At the DD-r²SCAN level, the complex formed by a Ca substitutional on Ga and a Zn substitutional on Ga in wurtzite GaN (#186) (energetically preferred configuration in each charge state) (remark: not checked against measurements) shows a relaxation volume (charge -1, Fermi level at the valence band top) of 12.5 Å³, a relaxation volume (charge -1, Fermi level at the conduction band bottom) of 6.5 Å³, a slope of the formation energy with tensile biaxial strain in the (001) plane (charge -1, Fermi level at the valence band top) of -278 meV/%, a slope of the formation energy with tensile strain under uniaxial stress along [100] (charge -1, Fermi level at the valence band top, minimum over orientations) of -95 meV/% and a slope of the formation energy with tensile strain under uniaxial stress along [100] (charge -1, Fermi level at the valence band top, maximum over orientations) of -92 meV/%.

According to RPBE at r²SCAN's lattice, a Na substitutional on In in c-In2O3 (defect charge 0, C2 point symmetry) has a mean distance from Na to 6 O neighbours (for the defect's Na) of 2.236 Å and a bond length O-O (at the defect) of 1.516 Å.

At the rev-vdW-DF2 level, Ti(CH3)Cl3* on Si-terminated C54-TiSi2(111) with 8.8 preadsorbed CH3* per nm² (surface cell area 1.36 nm²) (remark: this method missed its lab check on clean surfaces; the surface itself rearranges; an adsorbed state may be short-lived; it may split as it lands; may include a further rebuilding of the surface) shows an adsorption energy (negative if bound) of -0.43 eV.

At the HSE06 ΔSCF on r²SCAN+rVV10 geometries level, an N atom (in C5H15N2Sn; bonded to 2 C and Sn) of the adsorbed product of the step O-H* + SnMe(NMe2)3 → O-SnMe(NMe2)2* + HNMe2 on (0001)-oriented wurtzite-phase ZnO, surface-hydroxylated to 5.6 bridging OH groups/nm² (adsorbed at a surface density of 0.92 × 10¹⁴ per cm²) (remark: its lab check passed, but had no case like this; the slab has an unscreened polarization field; the slab's own field lowers the top's lines by roughly 0.2 eV against the substrate's; the product may have lower forms) shows a core-level N 1s binding energy (from the vacuum level of the adsorbate-free surface, calibrated to one measured line) of 400.97 eV.

At the rev-vdW-DF2 level, SiH3N(CH3)2 adsorption on CoSi(100) terminated by both Co and Si, bearing 1.9 preadsorbed ethylcyclopentadienyl ligands per nm² (surface cell area 1.56 nm²) (remark: an adsorbed state may be short-lived; it may split as it lands) shows a longest Si-H bond length within the adsorbate of 1.82 Å.

At the HSE06-D3(BJ)//r²SCAN+rVV10 level, the reaction O-H* + Zr(OtBu)4 → O-Zr(OtBu)3* + tBuOH (first ligand exchange) on hydroxylated m-ZrO2(-111) surface with 4.5 nm⁻² of bridging OH (1.33 nm² supercell) (remark: not checked against measurements) shows a reaction energy (from the separated reactants to the separated products) of -1.46 eV, a reaction energy (from the separated reactants to the separated products, at the best site found) of -2.70 eV, a reaction energy (from the separated reactants to the adsorbed products, before desorption) of -2.26 eV and a desorption energy of the gaseous product of 0.80 eV.

At the r²SCAN+rVV10 level, a polar Pca2_1 Hf0.5Zr0.5O2(001) slab between the (110) faces of two palladium electrodes shorted together (8 cation planes thick, ordered alloy, fcc Pd strained to fit the film, abrupt single-domain model, polarization counted from cubic fluorite, polarized from bottom to top, with one O moved from the film's outermost layer into the electrode at the bottom interface, one per 79 Å², neutral cell) (remark: this method missed its lab check; an electrode reconstructed; the defect may be spread over several sites; includes a slide or shear of the stack) shows an energy to move that O into the electrode of 2.47 eV.

At the HSE06 hybrid DFT level, substitutional Si on the Hf site near the interface of orthorhombic Hf0.5Zr0.5O2(100) on amorphous SiO2 (interface 1, 4.5 Å deep in orthorhombic Hf0.5Zr0.5O2, O coordination 7) (remark: one site in one model) shows a net spin moment (charge state -2) of 0.00 μB, a length of the Si atom's shortest bond, to O (charge state -2) of 1.771 Å and an intrinsic atomic orbital (IAO) charge of the Si atom (charge state -2) of 0.81 e.

According to harmonic transition-state theory on r²SCAN+rVV10//rev-vdW-DF2, the reaction Si3H8* → SiH3SiH2SiH2* + H* on Ni-terminated δ-Ni2Si(100) (axes b < a < c) precovered with 5.7 CO per nm² (1.05 nm² cell) (remark: the same calculation in rev-vdW-DF2 missed its lab check on clean surfaces' barriers; the layer rearranges into a higher form than its reference, and a lower one may exist; it may split as it lands) has a log10 of the forward rate constant in s⁻¹ (200 °C) of 12.7, a log10 of the forward rate constant in s⁻¹ (300 °C) of 12.7 and a log10 of the forward rate constant in s⁻¹ (400 °C) of 12.8.

According to DFT-LDA, antipolar orthorhombic (Pbca) Hf0.5Zr0.5O2 with Se on 3.12% of the anion sites (relaxed lattice parameters and positions (zero stress), one Hf16Zr16O62Se2 SQS, no configurational averaging) (remark: not checked against measurements) has a theoretical band gap (counting any defect levels) of 1.94 eV.

According to r2SCAN meta-GGA, O in an interstitial position in MoN (#62) (lowest-energy site, O kicks out N and occupies its site, O coordinated by 6 Mo and 4 N, host N displaced off-lattice) has a Bader charge of O of -1.28 e and a Bader volume of O of 9.8 Å³.

According to r²SCAN+rVV10, a Cl atom (bonded to 3 Zn of the surface) of reacted SiCl4 (split into Cl3Si (on S and Zn) and Cl (on Zn)) on bare zinc-blende ZnS(110) (coverage 0.82 per nm²) (remark: other products may be lower) has a shortest bond length Cl-Zn (to the surface) of 2.39 Å, a longest bond length Cl-Zn (to the surface) of 2.54 Å and a height above the adsorbate-free surface's top heavy atom of -0.3 Å.

According to RPBE on r²SCAN geometries, interstitial Pd in amorphous Ru72B28 (relaxed from the largest voids, site-averaged) (remark: not checked against measurements; a learned potential made the glass) has a solution energy (against bulk Pd) of 1.29 eV and a solution energy at the easiest hop's saddle (against bulk Pd) of 3.06 eV.

At the rev-vdW-DF2 level, cyclo[CH2CH2CHCHCH]* on Al/Cu-terminated η2 CuAl (001) (cell axes b < c < a) shows a shortest bond from adsorbate C to surface Al of 2.03 Å and a longest C-C bond length within the adsorbate of 1.56 Å.

According to HSE06 on r²SCAN+rVV10 geometries, polar orthorhombic (Pca21) HfO2 with Ca on 6.25% of the cation sites and compensating vacancies on 3.12% of the O sites ((001) film at 0% biaxial strain, one quasi-random Hf30Ca2O62 cell, uniform polarization reversal with oxygen crossing the cation planes, through Pbcm) (remark: not checked against measurements) has a switching barrier of 179.9 meV per formula unit.

According to r²SCAN+rVV10, the reaction Br* + H* → HBr (ligand's removal by adsorbed hydrogen; following HBr → Br* + H*) on Co(0001) surface, no adsorbates or surface termination groups (0.84 nm² surface cell) has a Bader charge of the reacting Br atom at the transition state of -0.14 e and a Bader charge of the reacting H atom at the transition state of 0.16 e.

At the HSE06 hybrid DFT level, an Ir substitutional on Ga in AlGaSb2 (#115) (ordered alloy, chemical potentials referenced to the elemental phases) (remark: a lower state may be missing; a hybrid suits this metal reservoir poorly; not checked against measurements) shows a formation energy with Fermi level in mid gap of 2.12 eV, a most stable charge with Fermi level in mid gap of 0.00 e, a formation energy with Fermi level at valence band top (charge +1) of 1.82 eV and a formation energy with Fermi level at valence band top (charge 0) of 2.12 eV.

At the PBE0-D3(BJ)//ωB97X-D3(BJ) level, the gas-phase reaction between SnCl2 and SiF2 yielding the insertion product Sn(SiClF2)Cl shows a reaction enthalpy at 298 K of -107.6 kJ/mol.

According to rev-vdW-DF2//r²SCAN+rVV10, the etch step (*N)2SiF2 + HCl(g) → (*N)SiClF2 + *NH (HCl breaking the Si-N back bond; once the site has reacted with 1 HF; the site also has a dative bond to *NH2) on β-Si3N4(0001) with 6.0 NH2 and 6.0 NH per nm² (1.50 nm² cell) (remark: not checked against measurements) has a reaction energy (from the separated reactants to the product) of 0.20 eV.

At the RPBE on rescaled rev-vdW-DF2 geometries level, Hf-for-Ti substitution at one site 0.2 Å below the TiN(100) surface (remark: the same calculation in rev-vdW-DF2 missed its lab check on pure metals) shows a substitution energy (Hf taken from solid Hf, Ti returned to solid Ti) of -0.26 eV and a segregation energy (from the like site 4.2 Å deep, negative if this site is favored) of -0.45 eV.

According to LAK ΔSCF on r²SCAN geometries, an O atom (bonded to 1 W at 1.96 Å and 2 Hf at 2.04 to 2.36 Å; 2.4 Å from the defect's centre; 2.2 Å into the monoclinic HfO2(010) from the electrode's outer plane) at interstitial O (1.3 Å outside the electrode's outer plane) in a stack of monoclinic HfO2(010) film with W(110) top and bottom electrodes and 5.6 × 10¹⁴ cm⁻² of extra oxygen (remark: atoms' shifts narrowly missed their lab check; one small model of the interface; the oxide's binding energies are probably too high) has a core-level O 1s binding energy (from the Fermi level, calibrated to one measured line) of 529.93 eV.

According to r²SCAN with half a core hole, an O atom (neighbours Zn at 1.93 Å (which has 4 O), Zn at 1.97 Å (4 O), Zn at 1.98 Å (4 O), In at 2.40 Å (5 O); 3.06 Å from the defect) at an O vacancy (charge 0; the missing O was bonded to 3 In and 1 Zn; nearest metals Zn at 1.7 Å, In at 2.0 Å, In at 2.2 Å, In at 2.8 Å and Zn at 3.0 Å) in amorphous phase of In-Ga-Zn-O with 5:1:3 cation stoichiometry (remark: such values missed their lab check; a learned potential made the glass; it may ionize in a larger cell) has a shift of the onset of the O K-edge absorption (relative to the same atom without the defect) of -0.51 eV and a shift of the centroid of the O K-edge absorption (relative to the same atom without the defect) of -0.08 eV.

According to r²SCAN+rVV10, SrO-terminated tetragonal SrTiO3(001), hydroxylated and reconstructed, with bridging OH (two Sr each) and lattice OH, and F in place of 5.0 OH per nm² (1.21 nm² surface cell) has a mean Bader charge (added F bonded to 2 Sr) of -0.85 e and a mean F-Sr bond length (added F bonded to 2 Sr) of 2.385 Å.

According to r²SCAN+rVV10, an O atom (in HI2OTi; bonded to H and Ti, and to Ti of the surface; donating an H bond to O) of the adsorbed product of the step O-TiI3* + H2O → O-TiI2(OH)* + HI (earlier: TiI4 binds at O-H and loses I as HI) on hydroxylated anatase TiO2(001) surface (4.7 terminal OH/nm²) (adsorbed at a surface density of 0.78 × 10¹⁴ per cm²) (remark: the real surface's full reconstruction is left out; the product may have lower forms) has a bond length O-H of 0.99 Å, a bond length O-Ti of 1.94 Å, a bond length O-Ti (to the surface) of 2.02 Å, a hydrogen-bond length from H to its acceptor (donated to O) of 1.63 Å and a height above the adsorbate-free surface's top heavy atom of 0.1 Å.